Simulation summary

| Formula | Symmetry | Case | Theory | Ionization potential [eV] |
|---|---|---|---|---|
| CuCrP2S6 | P21/c | (001) surface, ending in 6 S over Cu, from the bulk band edges | HSE | 6.7 |
| Ca6ZrSe8 | Fm-3m | (210) surface, ending in Se over Ca2ZrSe2, from the bulk band edges | r²SCAN+rVV10 | 5.5 |
| Bi2AlSe2BrCl4 | P-1 | (001) surface, ending in half a plane of Cl over Al, 2 Cl, half a plane of Cl and Se, from the bulk band edges | HSE | 8.1 |
| CaMnP2O7 | P-1 | (110) surface, ending in 2 O over Mn, from the bulk band edges | HSE | 7.7 |
| (101) TiO(SO4)·H2O surface | P2_12_12_1, #19 | terminated by a half layer of O over 2 O and O, from the bulk band edges | HSE | 9.0 |
| Ba3Sb2O | Pbam | (100) surface, ending in O over Ba, from the bulk band edges | HSE | 2.0 |
| Na3MgHP2O8 | P-1 | (101) surface, ending in half a plane of NaH over NaO, from the bulk band edges | HSE | 6.8 |
| (001) BaSr(O2)2 surface | C2/m, #12 | terminated by O over Ba, from the bulk band edges | r²SCAN | 3.1 |
| Sr2GaSbO6 | Fm-3m | (100) surface, ending in Sr2O2 over GaSbO4, from the bulk band edges | HSE | 5.1 |
| UFe4P12 | Im-3 | (110) surface, ending in 2 P over Fe2P2, from the bulk band edges | r²SCAN | 5.2 |
| Cu4ZnFeGe2S8 | Amm2 | (102) surface, ending in Cu2S2 over FeGeS2, from the bulk band edges | r²SCAN | 5.3 |
| CdZnTe2 | Cm | (31-3) surface, ending in CdZnTe2 over CdZnTe2, from the bulk band edges | HSE | 5.6 |
| (130) MnTiSb2O8 surface | Cmmm, #65 | terminated by a half layer of Sb over 2 O, from the bulk band edges | HSE | 5.8 |
| Ba4InNbO8 | Cmmm | (100) surface, ending in 2 O over Ba4InNbO4, from the bulk band edges | HSE | 6.0 |
| SrFeP2O7 | P21/c | (100) surface, ending in SrO over PO, from the bulk band edges | HSE | 4.4 |
| La3Ga5HfO14 | P321 | (10-10) surface, ending in O over GaO, from the bulk band edges | r²SCAN | 6.9 |